First-principles data

RbKSrCr2O8 (R3m), +4.5% biaxial strain in the (0001) plane by HLE16 (remark: doubtful) → orientationally averaged effective hole mass (harmonic average) 5.483 mₑ
ordered Al0.5In0.5N (P3m1) by r2SCAN meta-GGA → orientationally averaged effective hole mass (harmonic average) 0.493 mₑ, Voigt–Reuss–Hill shear modulus 81.83 GPa, Young's modulus (Voigt–Reuss–Hill average) 211.3 GPa, elastic tensor component C11 278.2 GPa, elastic tensor component C12 111.5 GPa
C4H10N4S2 (P-1), at 4 GPa by vdW-DF2 (remark: doubtful) → orientationally averaged effective hole mass (harmonic average) 2.165 mₑ
half-Heusler TiNiPb by LDA (VWN) → orientationally averaged effective hole mass (harmonic average) 0.829 mₑ
C5H12Te4 (I-4) by v2-sregTM (remark: doubtful) → orientationally averaged effective hole mass (harmonic average) 1.947 mₑ
Ba2SeH2 (I4/mmm), -1.6% uniaxial strain along [100] by DFT (PBEsol) (remark: doubtful: two programs disagree under PBEsol) → orientationally averaged effective hole mass (harmonic average) 2.135 mₑ
C8H7ClO2Ru (P-1) by rVV10 (remark: doubtful: the cell isn't fully relaxed) → orientationally averaged effective hole mass (harmonic average) 7.086 mₑ
AsS2 (C2/m) by vdW-DF → orientationally averaged effective hole mass (harmonic average) 0.343 mₑ
ordered In0.5Al1.5S0.5Te2.5 (Cm) by r2SCAN+rVV10 → orientationally averaged effective hole mass (harmonic average) 0.495 mₑ
CaSn2Te3 (calcium tin telluride) (P-3m1), -2% biaxial strain in the (0001) plane by BEEF-vdW → orientationally averaged effective hole mass (harmonic average) 0.148 mₑ, total energy per atom referenced to zero strain 5.154 meV per atom, mean in-plane stress (negative in compression) -1.210 GPa
Cd5Be2STe6 (Cm) by DFT (PBEsol) → orientationally averaged effective hole mass (harmonic average) 0.228 mₑ
CsSbF4 (C2), on the lattice of CsAsF4 by r2SCAN meta-GGA (remark: doubtful) → orientationally averaged effective hole mass (harmonic average) 3.860 mₑ